First-principles data

Task: estimate the r²SCAN with HSE06's shift result for AsSbSe glass (atomic ratio As:Sb:Se = 5:45:50) (remark: a learned potential made the glass).
Answer: refractive index at 1550 nm 3.731

Q: What does r²SCAN with HSE06's shift give for SiSe glass (remark: a learned potential made the glass)?
A: The refractive index at 1550 nm is 2.543.

Q: What does r²SCAN with HSE06's shift give for AsTeSe glass (atomic ratio As:Te:Se = 15:59:26) (remark: a learned potential made the glass)?
A: The refractive index at 1550 nm is 4.296.

Q: What does r²SCAN with HSE06's shift give for GeSbTeSe glass (atomic ratio Ge:Sb:Te:Se = 18:8:9:65) (remark: a learned potential made the glass)?
A: The refractive index at 1550 nm is 2.706.